First-principles data

When the bismuth tin telluride Bi<sub>4</sub>SnTe<sub>7</sub> (P-3m1) (temperature: 600, bands: hse06, doping: 20) is calculated with Boltzmann transport at a constant relaxation time (r²SCAN's bands fitted to HSE06's, with spin-orbit coupling), the Seebeck coefficient with 10²⁰ electrons per cm³ at 600 K from the bands alone is -127 μV/K, the conductivity mass with 10²⁰ electrons per cm³ at 600 K is 0.29 mₑ, the complexity factor with 10²⁰ electrons per cm³ at 600 K is 3.0, the peak power factor with electrons at 600 K for 10 fs is 16.5 μW/(cm K²), the peak power factor with electrons at 600 K for 10 fs along the best axis is 22.8 μW/(cm K²) and the ratio of the best axis's peak power factor with electrons at 600 K to the worst axis's at that doping is 6.0.
When Bi2SnTe4 (R-3m) (temperature: 600, bands: hse06, doping: 20) is calculated with Boltzmann transport at a constant relaxation time (r²SCAN's bands fitted to HSE06's, with spin-orbit coupling), the Seebeck coefficient with 10²⁰ electrons per cm³ at 600 K from the bands alone is -126 μV/K, the conductivity mass with 10²⁰ electrons per cm³ at 600 K is 0.31 mₑ, the complexity factor with 10²⁰ electrons per cm³ at 600 K is 2.7, the peak power factor with electrons at 600 K for 10 fs is 16.0 μW/(cm K²), the peak power factor with electrons at 600 K for 10 fs along the best axis is 41.3 μW/(cm K²) and the ratio of the best axis's peak power factor with electrons at 600 K to the worst axis's at that doping is 1.2.
We ran Boltzmann transport at a constant relaxation time (r²SCAN's bands fitted to HSE06's, with spin-orbit coupling) on Ga2GeSe (I-42d) (temperature: 600, bands: hse06, doping: 20) and found that its Seebeck coefficient with 10²⁰ electrons per cm³ at 600 K from the bands alone is -133 μV/K, its conductivity mass with 10²⁰ electrons per cm³ at 600 K is 0.18 mₑ, its complexity factor with 10²⁰ electrons per cm³ at 600 K is 5.4, its peak power factor with electrons at 600 K for 10 fs is 37.2 μW/(cm K²), its peak power factor with electrons at 600 K for 10 fs along the best axis is 39.5 μW/(cm K²) and its ratio of the best axis's peak power factor with electrons at 600 K to the worst axis's at that doping is 1.1.